Calculated properties

When pyroxene SrMnGe<sub>2</sub>O<sub>6</sub> is calculated with r2SCAN+U, the mass density is 4.87 g/cm³ and the energy relative to competing phases is -19 meV atom⁻¹.

When orthorhombic MgCrO<sub>4</sub> (Cmcm) is calculated with r2SCAN+rVV10, the mass density is 3.28 g/cm³, the energy relative to competing phases is -100 meV atom⁻¹ and the cohesive energy of the solid is 5.14 eV/atom.

When monoclinic La<sub>4</sub>RhTe<sub>3</sub> (P2/c) is calculated with r2SCAN+rVV10, the mass density is 6.62 g/cm³, the energy relative to competing phases is 31 meV atom⁻¹, the cohesive energy of the solid is 5.33 eV/atom and the DOS at the Fermi level is 0.58 per eV per atom.

We ran r2SCAN meta-GGA on orthorhombic LaRh<sub>5</sub>Si<sub>2</sub> (Immm) and found that its mass density is 9.17 g/cm³, its energy relative to competing phases is 17 meV atom⁻¹, its cohesive energy of the solid is 5.90 eV/atom and its DOS at the Fermi level is 0.49 per eV per atom.

We ran r2SCAN+U on monoclinic Sc<sub>2</sub>V<sub>2</sub>O<sub>7</sub> (C2/m) and found that its mass density is 3.60 g/cm³ and its energy relative to competing phases is 17 meV atom⁻¹.

When AgVF6 (C2/m) is calculated with r2SCAN meta-GGA, the mass density is 3.93 g/cm³, the energy relative to competing phases is 9 meV atom⁻¹ and the cohesive energy of the solid is 4.15 eV/atom.

We ran r2SCAN meta-GGA on orthorhombic HfAl (Pnma) and found that its mass density is 9.14 g/cm³, its energy relative to competing phases is 81 meV atom⁻¹, its cohesive energy of the solid is 5.37 eV/atom and its DOS at the Fermi level is 0.43 per eV per atom. Measurements on HfAl (Bf type, Cmcm) find a density of 9.07 g/cm³ (powder, X-ray density from cell).

When Au3Zn (Cmce) is calculated with r2SCAN meta-GGA, the mass density is 16.39 g/cm³, the energy relative to competing phases is -19 meV atom⁻¹, the cohesive energy of the solid is 3.08 eV/atom and the DOS at the Fermi level is 0.19 per eV per atom.

We ran r2SCAN+rVV10 on MgHg2CdTe4 (I-42m) and found that its mass density is 6.34 g/cm³, its energy relative to competing phases is 11 meV atom⁻¹ and its cohesive energy of the solid is 2.29 eV/atom.

We ran rev-vdW-DF2 on Zr7TiMo16O64 (C2/m) and found that its mass density is 3.77 g/cm³ and its energy relative to competing phases is 16 meV atom⁻¹.

We ran DFT-LDA on monoclinic La<sub>4</sub>PdCu<sub>3</sub> (Pm) and found that its mass density is 7.71 g/cm³, its energy relative to competing phases is 7 meV atom⁻¹ and its DOS at the Fermi level is 0.88 per eV per atom.

When Li3Tl (Fm-3m) is calculated with r2SCAN meta-GGA, the mass density is 5.09 g/cm³, the energy relative to competing phases is -7 meV atom⁻¹, the cohesive energy of the solid is 1.96 eV/atom and the DOS at the Fermi level is 0.36 per eV per atom.

When tetragonal MnGe<sub>2</sub>O<sub>6</sub> (P4<sub>2</sub>/mnm) is calculated with r2SCAN+U, the mass density is 5.87 g/cm³ and the energy relative to competing phases is 0 meV atom⁻¹.

When trirutile-type NiTa<sub>2</sub>O<sub>6</sub> is calculated with r2SCAN meta-GGA, the mass density is 8.45 g/cm³, the energy relative to competing phases is -32 meV atom⁻¹ and the cohesive energy of the solid is 6.87 eV/atom.

We ran r2SCAN+rVV10 on cubic Li<sub>2</sub>AuSb (F-43m) and found that its mass density is 7.96 g/cm³, its energy relative to competing phases is 1 meV atom⁻¹, its cohesive energy of the solid is 3.02 eV/atom and its DOS at the Fermi level is 0.05 per eV per atom.

When cubic ordered AlSb<sub>0.75</sub>As<sub>0.25</sub> (P-43m) is calculated with r2SCAN+rVV10, the mass density is 4.14 g/cm³, the energy relative to competing phases is 25 meV atom⁻¹ and the cohesive energy of the solid is 3.61 eV/atom.